Calculated properties

formula; symmetry; functional; remark; result
C7H9CuMo3N5O10; #11; r²SCAN+rVV10; -; "O 2p orbital occupancy per atom 4.7; mean energy of the filled oxygen 2p states measured from the valence band edge -3.08 eV; N 2p orbital occupancy per atom 3.4; mean energy of the filled nitrogen 2p states measured from the valence band edge -5.14 eV; H 1s orbital occupancy per atom 0.6; mean energy of the filled hydrogen 1s states measured from the valence band edge -5.19 eV"
Na4Er3TmSe8; #166; r²SCAN+rVV10 shifted to the HSE06 gap; 4f levels left out; "calculated absorption onset relative to the band gap 1.01 eV; absorption threshold for vertical transitions at α = 10 μm⁻¹ 3.75 eV; direct absorption coefficient at 589 nm 0.00 per μm; η_max of an ideal 0.5 μm thick solar cell (direct transitions only) 0.5 %"
Ag3Zn2Al3; #2; r²SCAN; -; "real part of the relative permittivity at 633 nm -24; imaginary permittivity ε″ at 633 nm 19"
Ni5SnGe; #123; r²SCAN; -; formation energy -0.2 eV per atom
EuZn2Sb2; P-3m1; r²SCAN+rVV10; -; absorptive part ε2 of the interband dielectric function averaged from 800 to 2500 nm 6.0
YMg2Pt4Al; #166; r²SCAN; -; "Im ε_inter at ħω = 0.5 eV 69; Im ε_inter at ħω = 0.75 eV 69; Im ε_inter at ħω = 1 eV 45; Im ε_inter at ħω = 1.25 eV 31; Im ε_inter at ħω = 1.5 eV 26; Im ε_inter at ħω = 2 eV 13"
Al2S3; Cc; r²SCAN+SOC; -; "valence-band spin splitting 0.00 meV; spin splitting of the conduction band 0.00 meV"
La3Pd2Pt2Ge4; #71; r²SCAN; -; "absorption cross section per particle volume (C_abs/V) for a small sphere immersed in water, 400 to 700 nm 18 μm²/μm³; absorption cross section per particle volume (C_abs/V) for a small sphere immersed in water, 700 to 1350 nm 8.4 μm²/μm³"
Ca8InN4; I4/m; r²SCAN; -; "In 5s orbital occupancy per atom 1.6; centroid of the occupied In 5s PDOS (EF = 0) -4.88 eV; In 5p orbital occupancy per atom 3.2; centroid of the occupied In 5p PDOS (EF = 0) -0.92 eV; N 2p orbital occupancy per atom 4.9; centroid of the occupied N 2p PDOS (EF = 0) -2.25 eV"
Sc2IrPdAl4; #38; r²SCAN; -; V/N 17 A^3/atom
Sc2Hf3Fe2; #12; r²SCAN+SOC; -; "MAE per unit volume 0.84 MJ/m³; magnetocrystalline anisotropy energy 0.36 meV per magnetic atom"
Ca3Au4Al4; #71; r²SCAN; -; V/N 21 A^3/atom